Calculated properties

NaIrPb2O6 in R3, neutral H interstitial, 40-atom cell by DFT-PBEsol → D(E) averaged from about 0.4 eV below to about 0.4 eV above E_F 0.374 states/eV per atom
Ti-Ta-Ru-Al compound Ti2TaRuAl4 in Pmm2, no. 25, Va_Al⁰ center (site 2 of 4), 32 atoms per supercell by r²SCAN+SOC → D(E) averaged from about 0.4 eV below to about 0.4 eV above E_F 0.698 states/eV per atom